BEEF-vdW on rev-vdW-DF2 geometries gives an ordered monolayer of the carboxylic acid C7H6O2 (R-COOH → RCOO* + ½ H2, R = phenyl) on clean titanium (0001) surface (3.37 molecules per nm², 1 per cell) (remark: not checked against measurements; r2SCAN+rVV10's magnetism here may be an artefact; a carboxylate has bent over, and binds through its carbon too; without spin, though the layer may be magnetic) a monolayer formation energy per molecule from the uncoated substrate and the vapor (negative values favorable) of -4.63 eV. r2SCAN+rVV10 on rev-vdW-DF2 geometries gives an ordered monolayer of the carboxylic acid C7H5F9O2 (R-COOH → RCOO* + ½ H2, R = 1H,1H,2H,2H-perfluorohexyl) on bare Au(111) (2.75 molecules per nm², 1 per cell) (remark: not checked against measurements; without the herringbone reconstruction) a monolayer formation energy per molecule from the uncoated substrate and the vapor (negative values favorable) of -0.31 eV and a substrate work function before coating of 5.28 eV. BEEF-vdW on rev-vdW-DF2 geometries gives an ordered monolayer of the carboxylic acid C12H24O2 (R-COOH → RCOO* + ½ H2, R = undecyl) on bare RuAl(110) (5.32 molecules per nm², 2 per cell) (remark: not checked against measurements; r2SCAN+rVV10's magnetism here may be an artefact) a monolayer formation energy per molecule from the uncoated substrate and the vapor (negative values favorable) of -1.67 eV and a substrate work function before coating of 4.91 eV. optB88-vdW on rev-vdW-DF2 geometries predicts that an ordered monolayer of the amine C6H7N (R-NH2 → RNH2*, R = phenyl) on bare (10-10) surface of GaN (3.04 molecules per nm², 1 per cell) (remark: not checked against measurements; protons moved, so the layer isn't quite the equation's product) has a monolayer formation energy per molecule from the uncoated substrate and the vapor (negative values favorable) of -2.82 eV.